{"compound": "NiRhF6", "space_group": "R-3", "method": "PBEsol", "lowest zone-center optical phonon frequency (negative if imaginary) [cm⁻¹]": 140.9}